Calculated properties

According to r2SCAN+rVV10, a two-dimensional (2D) nanosheet of SnGeTe2 (two layers, turned 180°, Sn over Ge) (remark: doubtful) has a work function of 4.86 eV.
At the HSE06+D3(BJ) level, a two-dimensional (2D) nanosheet of NiTe (two layers, parallel, Te over Ni) shows a work function of 4.95 eV.
At the rev-vdW-DF2 level, a two-dimensional (2D) nanosheet of InGaSSe2 (two layers, turned 180°, Se over Ga) (remark: doubtful: the k-mesh, or the interpolation on it, may be too coarse) shows a work function of 4.41 eV.
At the PBEsol+SOC level, a two-dimensional (2D) nanosheet of Mn2Ga2Se5 (two layers, parallel, Se over Ga) shows a work function of 4.09 eV.
At the rev-vdW-DF2 level, a sheet of HfBiTe (remark: doubtful) shows a work function of 4.76 eV.
At the r2SCAN+D3(BJ) level, a two-dimensional (2D) nanosheet of Ni3GeTe2 (two layers, parallel, Te over Ge) shows a work function of 4.36 eV.
At the r2SCAN+D3(BJ) level, a two-dimensional (2D) nanosheet of InSb2Se (two layers, parallel, Sb over Se) (remark: doubtful) shows a work function of 5.34 eV.
At the r2SCAN+rVV10 level, a two-dimensional (2D) nanosheet of PbZnSe2 (two layers, turned 180°, Se over Se) (remark: doubtful) shows a work function of 2.61 eV.